DFT results

Crystal; Symmetry; Case; Method; Remark; Result
SrTiO3 perovskite with 1 Ca on Ti sites and 1 oxygen vacancy per 8 f.u.; -; most stable configuration found, fully relaxed, P1 symmetry, pseudocubic a ≤ b ≤ c; LDA; "not checked against measurements; omits the quantum motion that keeps real SrTiO3 non-polar; includes local shifts around the defects"; "average Ti polar off-centering along a 0.028 Å; mean Ti polar displacement ⟨u_b⟩ 0.047 Å; average Ti polar off-centering along c 0.040 Å"
free-standing monolayer h-BN with a four-atom hole (one N and its three neighbours) whose 6 rim atoms each carry one H, plus one adsorbed Ti atom; -; transition state for permeation through the layer; r2SCAN+rVV10; -; "magnitude of z relative to the sheet midplane 0.00 Å; Q_B(Ti) 0.41 e; Hirshfeld spin moment of Ti 2.95 Bohr magnetons; total magnetic moment 4 Bohr magnetons; shortest titanium–nitrogen distance 2.25 Å; deformation energy, E_def, of the 2D sheet 0.90 eV"
interstitial B at the coincidence interface of Al-terminated θ-CuAl2(001) with O-terminated α-quartz SiO2(0001); -; one solute atom per 1.08 nm², with SiO2 strained 3.5% and -0.4% to fit a 3:5 surface-cell match at 15° rotation; r2SCAN; "not checked against measurements; an idealized interface, with no sites tried inside the SiO2; the partner has distorted; the conductor would break within itself first; the fracture surfaces are metastable; the bare oxygen-rich face may have a lower form"; ΔE_FS of an interstitial solute, bulk CuAl2 site to CuAl2 fracture surface (negative if bound) -0.12 eV
amorphous 2:1:1 indium-gallium-zinc oxide; -; "O atom (bonded to 1 In and 2 Ga; 3.19 Å from the defect) at interstitial H (charge -1; as H on metal; nearest metals Zn at 1.6 Å, In at 1.8 Å, In at 3.2 Å, In at 3.4 Å and Ga at 3.5 Å)"; HSE06 on r2SCAN geometries; "such values missed their lab check; a learned potential made the glass; usually not the lowest form at this charge; includes a lasting rearrangement of the glass"; ¹⁷O quadrupole coupling C_Q (eQV_zz/h) 4.69 MHz
the reaction CH3OH* → CH3* + OH* on N/Ti-terminated TiN(100); -; -; rev-vdW-DF2; -; "d(C–O) at the transition state for the bond being cleaved 2.11 Å; absolute value of the transition-state imaginary frequency, frozen slab 375 cm^-1; q_ads(TS), net Bader charge -0.46 e; E_ZPE(TS) − E_ZPE(IS) -0.19 eV"
gas-phase dissociative ionization e⁻ + InMeCl2 → InMeCl⁺ + Cl + 2 e⁻; -; -; PBE0-D3(BJ)//ωB97X-D3(BJ); not checked against measurements; thermodynamic threshold energy at 0 K 10.82 eV
Si; -; interstitial N atom, electrically neutral, paramagnetic with 1 unpaired e⁻; PBEsol; from a small supercell, whose images affect the defect strongly; "on-site force constant of N along the softest direction 3.0 eV/Å²; intermediate principal on-site spring constant k_mid of nitrogen 23.2 eV/Å²; on-site spring constant k_max of nitrogen in the direction of greatest stiffness 31.0 eV/Å²"
amorphous In-Ga-O with In:Ga = 1:1; -; "O atom (bonded to 4 In; 2.84 Å from the defect) at interstitial H (charge -1; as H on metal; nearest metals In at 1.9 Å, In at 2.3 Å, In at 2.7 Å, In at 3.2 Å and Ga at 3.4 Å)"; r2SCAN; "such values missed their lab check; a learned potential made the glass; usually not the lowest form at this charge"; "¹⁷O quadrupole coupling C_Q (eQV_zz/h) -1.63 MHz; quadrupolar asymmetry 0.80"
CFCl2⁺ formation from gas-phase CFCl3 (e⁻ + CFCl3 → CFCl2⁺ + Cl + 2e⁻); -; -; r2SCAN-D4//ωB97X-D3(BJ); -; thermodynamic threshold energy at 0 K 11.25 eV
Ruddlesden-Popper Sr3Ti2O7 with 2 Ca for Sr in 2 formula units; -; lowest arrangement found, stress-free, space group Cc, the ideal Ruddlesden-Popper cell's axes a ≤ b; LDA; "the same calculation in r2SCAN+rVV10 missed its lab check; the cell is polar, so this may be a frozen ferroelectric's response"; "wavenumber of the soft transverse optical phonon polarised along a 152 cm^-1; soft-mode frequency (E ∥ b) 152 cm^-1; soft-mode frequency (E ∥ c) 236 cm^-1; fractional soft-mode contribution to ε_ion along a 0.11; fraction of the b-axis ionic permittivity due to the soft mode 0.11; Δε_soft/ε_ion along c 0.11"
RuSi; No. 221; one B atom captured by the Ru monovacancy, B coordination: 2 Si + 4 Ru, off-lattice host Si; r2SCAN; -; "net Bader charge of boron -1.18 e; volume of the B atom's Bader basin 9.0 Å^3"
the reaction Al(CH3CH(CH2)CH3)(EtCp)* → Al(EtCp)* + CH3CH(CH2)CH3* on Al/Ir-terminated IrAl(110); -; -; optB88-vdW//rev-vdW-DF2; this method puts whole depositions too far uphill; energy change of the surface reaction, each species adsorbed on its own 0.06 eV
a free-standing (110) film of 6 cation layers cut from tetragonal (P42/nmc) HfO2; -; indexed on a 3.6 × 3.6 × 5.2 Å cell, with 1 HF taken up on each face per 26 Å² cell; LDA on r2SCAN+rVV10 geometries; not checked against measurements; E_rel of the parent crystal (reference: bulk monoclinic P21/c) 114.6 meV per cation
the gas-phase reaction ReCp(CO)2(SMe2) → ReCp(CO)(SMe2) + CO; -; -; a collision-limit estimate on ωB97M(2)//PBE0-D3(BJ); not checked against measurements; "log₁₀ of the upper-bound high-pressure-limit rate coefficient in s⁻¹ at 200 °C -12.0; log₁₀ of the upper-bound high-pressure-limit rate coefficient in s⁻¹ at 300 °C -6.7; log₁₀ of the upper-bound high-pressure-limit rate coefficient in s⁻¹ at 400 °C -3.0"
amorphous 1:1:4 indium-gallium-zinc oxide; -; "O atom (bonded to 1 Ga and 3 Zn; 3.08 Å from the defect) at an O vacancy holding two H (charge +2; as one H on metal and a hydroxyl; the missing O was bonded to 1 Ga and 2 Zn; nearest metals Ga at 1.8 Å, Zn at 1.9 Å, Zn at 2.9 Å, Ga at 3.3 Å and Zn at 3.4 Å)"; HSE06 on r2SCAN geometries; "such values missed their lab check; a learned potential made the glass"; ¹⁷O quadrupole coupling C_Q (eQV_zz/h) -3.06 MHz
Ge(100) (2×1) dimer surface, one OH and one H per dimer, OH on the same-side atom of successive dimers; -; reaction O-H* + SiH3(NiPr2) → O-SiH3* + HNiPr2 (first ligand exchange), in-plane supercell area 1.28 nm²; rev-vdW-DF2//r2SCAN+rVV10; "r2SCAN+rVV10 missed its lab check on barriers; a higher saddle may lie on the way"; "barrier height referenced to the adsorbed state 0.43 eV; E_TS − E(separated reactants) -0.26 eV"
V_O in a-In-Ga-Zn-O (In:Ga:Zn = 1:3:2); -; mean value over the sites; DD-PBE0; "a learned potential made the glass; not checked against measurements"; "E_CBM - E(0/2+) 0.76 eV; E_CBM − ε(+2/0), with any energy-lowering hop made in each charge state 0.61 eV; +2/0 transition level below the conduction band, with both charges kept at one site 0.86 eV"
cation-deficient wurtzite AlN with 2.08% of cation sites vacant to compensate Hf on 6.25% of cation sites; -; zero stress, one Al44Hf3N48 special quasirandom structure (SQS), single-domain; LDA; not checked against measurements; "C11 359 GPa; C12 143 GPa; C13 115 GPa; C33 311 GPa; C44 105 GPa"
V_N near the Si3N4/Si(001) interface; -; at a depth of 0.2 Å in amorphous Si3N4 from interface 2, 3-fold coordinated by Si; HSE06; "one site in one model; shallow levels aren't counted; a nearby site is lower; a lower state of another sort isn't counted"; "thermodynamically stable charge state with the Fermi level at the Si valence band maximum 3 e; most stable charge state for a Fermi level at the Si conduction-band edge -1 e"
BO adsorbed on the Mo(321) surface; -; -; RPBE//rev-vdW-DF2; the same calculation in rev-vdW-DF2 missed its lab check; formation energy relative to BH3(g), H2O(g) and H2(g) -2.63 eV
4H-SiC(0001), with one OH on each top Si atom; -; reaction O-H* + HfCl4 → O-HfCl3* + HCl, 0.98 nm² cell; optB88-vdW//r2SCAN+rVV10; "not checked against measurements; on the hexagonally stacked one of this polytype's two terraces"; "final-state energy with products adsorbed, relative to reactants at infinite separation -1.44 eV; ΔE_rxn (separated reactants → separated products) -1.02 eV; desorption energy of the gaseous by-product 0.42 eV"
the gas-phase reaction TeBr2 → TeBr + Br; -; -; PBE0-D3(BJ); spin-orbit coupling is treated only roughly; "bond strength as the dissociation enthalpy at T = 298 K 204.4 kJ mol⁻¹; reaction entropy change at 298 K, 1 bar 114 J/(mol K)"
the aqueous cleavage of the Si-O bond of Si(OH)2-O in the ring Si(OH)2O(SiH2O)4 (a cluster model of SiO2) by water; -; 3 further explicit waters, in pure water, associative path; PBE0-D3(BJ)/SMD//B3LYP-D4; "this method missed its lab check; the change with temperature is unreliable"; "log10 of the pseudo-first-order Eyring rate constant per bond in s⁻¹ at 80 °C in pure water -0.2; log10 of the pseudo-first-order Eyring rate constant per bond in s⁻¹ at 160 °C in pure water 0.3"
Ta monovacancy on the Si termination of CuAl2-type Ta2Si(211); -; bulk-truncated surface; RPBE + transition-state theory with r2SCAN vibrations; "the same calculation in r2SCAN missed its lab check on pure metals' adatoms; another, rearranged cut of this plane is lower; this ideal face wouldn't be stable in equilibrium"; log10 of the defect diffusion coefficient along [-111] in cm²/s at 300 °C -15.9
InGaZnO4; No. 10; defect pair of an interstitial H atom and a Sn-on-Ga substitution, no cation disorder, net spin moment 1 μB in charge state +1 and 0 μB in charge state 0, charge state 0 being a metastable configuration; HSE06 + one-dimensional multiphonon theory; "one charge is never the lowest (negative U); the pair isn't bound at some charges; one vibration describes it poorly; such values missed their lab check badly, and real capture can be far faster"; "direct nonradiative multiphonon hole capture cross section at T = 300 K, initial charge state 0 9.2e-21 cm²; direct nonradiative multiphonon hole capture cross section at T = 150 K, initial charge state 0 1.7e-21 cm²; direct nonradiative multiphonon hole capture cross section at T = 450 K, initial charge state 0 4.5e-20 cm²; hole trapping coefficient at 300 K via direct multiphonon emission, trap charge state 0 prior to capture 7.5e-14 cm³/s; activation energy of the hole capture cross section near 300 K for charge state 0 0.09 eV"
slab model of the orthorhombic Pca21 ZrO2 (001) surface (free-standing, 6 cation layers); -; polarization along c, 1 F⁻ adsorbed on the positive surface and 1 O replaced by F on the negative surface per 27 Å² cell; HSE06 on r2SCAN+rVV10 geometries; not checked against measurements; "specific surface energy (mean of both faces, relative to the crystal and free HF and H2O at 0 K) 0.94 J m-2; E_rel w.r.t. bulk monoclinic P21/c, HF(g) and H2O(g) at 0 K 324.5 meV per cation; E_rel of the parent crystal (reference: bulk monoclinic P21/c) 62.7 meV per cation; vacuum-level shift on going from the negatively to the positively polarised face -1.05 eV"
amorphous SiO2 with 4.1 OH per nm²; -; "reaction [C2H3O2]* + HfCp(OMe)3 → OMe* + [C2H3O2]Hf(C5H5)(OMe)2 (HfCp(OMe)3 = (cyclopentadienyl)trimethoxohafnium) at a full inhibitor layer of acetic acid (bound by AcOH + OH* → C2H3O2* + H2O; 3.4 per nm²), less one molecule per cell,, 1.45 nm² cell"; r2SCAN+rVV10; "one patch of a glass that a learned potential made; the slab has a lower form"; "shorter of the two reacting Hf-O distances at the TS 2.19 Å; longer reacting Hf-O distance at the transition state 2.99 Å; shorter of the two reacting O-Si distances at the TS 1.74 Å; longer reacting O-Si distance at the transition state 1.81 Å"
wurtzite GaN with Ca on 25% of the cation sites and Ta on 12.5% of the cation sites; -; stress-free, one quasi-random Ga30Ca12Ta6N48 cell, single domain; r2SCAN; "the same calculation in r2SCAN+rVV10 missed its lab check; functionals disagree widely"; "piezoelectric charge constant d33 4.1 pm/V; d33,f with in-plane substrate clamping, along c 0.41 pm/V"
pristine W(110); -; "reaction Hf(NMe2)4 → C8H23HfN4* + H* (by C-H scission; Hf(NMe2)4 = tetrakis(dimethylamido)hafnium) at a full inhibitor layer of trimethylamine (bound by NMe3 → C3H8N* + ½ H2; 3.4 per nm²), cell footprint 1.48 nm², gas pressure set to 10 Pa"; transition-state theory on r2SCAN+rVV10; "not checked against measurements; an unconfirmed saddle; the inhibitors move aside, over an unknown barrier; with estimated vibrations"; "Arrhenius activation energy at 250 °C, relative to the adsorbed state 0.79 eV; log10 of the frequency factor for reaction of the adsorbed molecule in s⁻¹ at 250 °C 8.5; log10 of the rate constant from the adsorbed state in s⁻¹ at 250 °C 0.9; base-10 logarithm of the reverse rate coefficient in s⁻¹ at 250 °C 12.1; log10 of the reactive sticking coefficient at 250 °C -12.0"
amorphous In-Zn-O with In:Zn = 1:5; -; "O atom (bonded to 4 Zn; 3.59 Å from the defect) at an O vacancy holding one H (charge +1; as H on metal; the missing O was bonded to 1 In and 3 Zn; nearest metals Zn at 1.9 Å, Zn at 2.0 Å, In at 2.4 Å, Zn at 2.8 Å and Zn at 3.1 Å)"; r2SCAN; "not checked against measurements; a learned potential made the glass; without the cell's charged background, about 0.2 eV higher per unit of positive charge; with the core hole its sign may differ"; "initial-state chemical shift of the O 1s binding energy from its mean in the defect-free film 0.20 eV; initial-state oxygen 1s core-electron binding energy minus that of the same atom without the defect 0.18 eV"
La4Si4I3; No. 12; structure optimized with r2SCAN, axes chosen so that a > c > b; LAK; without dispersion, so weakly bound layers or chains may lie too far apart; Fermi velocity averaged over the Fermi surface 4.39 ×10⁵ m/s
TiO2 in the rutile structure with Al on 2 of the Ti sites and 1 O site left vacant in 16 formula units; -; lowest arrangement found, (101) film strained 50% of the way to the lattice of IrO2, space group Cm, the ideal rutile cell's axes, single domain at 0 K and fixed strain; LDA; "the same calculation in r2SCAN+rVV10 missed its lab check; the rutile cell can't hold a distortion that may lower it; functionals give different space groups; for one orientation of the dopants; the cell is polar, so this may be a frozen ferroelectric's response; undoped rutile TiO2 comes out much too soft"; "mean static relative permittivity 180; out-of-plane ε(0) 298; static dielectric constant along a 80.6; static ε_r along b 73.4; static relative permittivity along the c axis 386"